DFT results

According to anisotropic Eliashberg theory in r²SCAN, Cu₂SrSi₂ [I4/mmm] has an anisotropic Eliashberg Tc (r2SCAN, with any spin-orbit correction) of 0.0 K.
According to anisotropic Eliashberg theory in r²SCAN, CuBaRb₂ [P3̄m1] (spin-orbit: if heavy) has an anisotropic Eliashberg Tc (r2SCAN, with any spin-orbit correction) of 0.0 K.
At the anisotropic Eliashberg theory in r²SCAN level, RuFe₄Si₅ [R3̄m] (spin-orbit: if heavy) shows an anisotropic Eliashberg Tc (r2SCAN, with any spin-orbit correction) of 0.0 K.
According to anisotropic Eliashberg theory in r²SCAN, LiC₅ [Cmmm] (spin-orbit: if heavy) has an anisotropic Eliashberg Tc (r2SCAN, with any spin-orbit correction) of 1.1 K.